Computed values

At the DFT (r2SCAN) level, a Ga atom (bonded to 4 O; 3.36 Å from the defect) at an O vacancy (charge +2; the missing O was bonded to 1 In and 3 Zn; nearest metals Zn at 2.1 Å, In at 2.2 Å, Zn at 2.7 Å, Zn at 2.8 Å and Ga at 3.3 Å) in InGaZnO₄ in a low-density amorphous state at 5.53 g/cm³ (remark: such values missed their lab check; a learned potential made the glass; the sign means little, as η is near 1) shows a ⁷¹Ga quadrupole coupling constant (C_Q) of -19.0 MHz and an EFG tensor asymmetry of 0.98.